DFT results

Compound  Symmetry  Functional  Result
Pt2PdGe  Fmmm  r2SCAN meta-GGA  average Bader volume of Pt 17.1 Å³; average Bader volume of Pd 14.4 Å³; average Bader volume of Ge 11.7 Å³
rhombohedral ZnPdO3  R-3  r2SCAN meta-GGA  average Bader volume of Zn 9.1 Å³; average Bader volume of Pd 10.9 Å³; average Bader volume of O 11.0 Å³
NiH3IO6·6H2O  Pc  r2SCAN+rVV10  average Bader volume of Ni 8.8 Å³; average Bader volume of H 1.6 Å³; average Bader volume of I 8.5 Å³; average Bader volume of O 15.5 Å³
hexagonal U2Fe12P7  P-6  r2SCAN meta-GGA  average Bader volume of U 17.6 Å³; average Bader volume of Fe 10.2 Å³; average Bader volume of P 13.9 Å³
hexagonal Ag7Au2  P-62m  r2SCAN meta-GGA  average Bader volume of Ag 16.9 Å³; average Bader volume of Au 19.5 Å³
orthorhombic La5AgTe4  Immm  r2SCAN+rVV10  average Bader volume of Ag 38.3 Å³; average Bader volume of La 25.0 Å³; average Bader volume of Te 42.2 Å³
trigonal SrMgPd2Si2  P-3m1  r2SCAN meta-GGA  average Bader volume of Sr 19.8 Å³; average Bader volume of Mg 5.4 Å³; average Bader volume of Pd 24.2 Å³; average Bader volume of Si 21.4 Å³
tetragonal Ta5VSn2  P-4m2  r2SCAN meta-GGA  average Bader volume of Ta 17.8 Å³; average Bader volume of V 12.9 Å³; average Bader volume of Sn 21.6 Å³
tetragonal Y2ScPd5Al2  P4/mbm  r2SCAN meta-GGA  average Bader volume of Y 15.4 Å³; average Bader volume of Sc 11.2 Å³; average Bader volume of Pd 24.9 Å³; average Bader volume of Al 8.0 Å³
rhombohedral LaMg2Pd2Sn2  R-3m  r2SCAN meta-GGA  average Bader volume of La 24.6 Å³; average Bader volume of Mg 6.4 Å³; average Bader volume of Pd 27.1 Å³; average Bader volume of Sn 31.2 Å³
tetragonal Hf2PdAl  P4/nmm  r2SCAN meta-GGA  average Bader volume of Hf 18.3 Å³; average Bader volume of Pd 21.3 Å³; average Bader volume of Al 15.8 Å³
monoclinic Ag2CdPdF6  C2/m  r2SCAN meta-GGA  average Bader volume of Ag 18.8 Å³; average Bader volume of Cd 14.5 Å³; average Bader volume of Pd 16.0 Å³; average Bader volume of F 12.7 Å³